Calculated properties

| Compound | Space group | Method | Density of states within about 0.4 eV of the Fermi level [states/eV per atom] |
|---|---|---|---|
| PtBa₂LiO₆ | I4/mmm, tetragonal | DFT-PBEsol | 0.698 |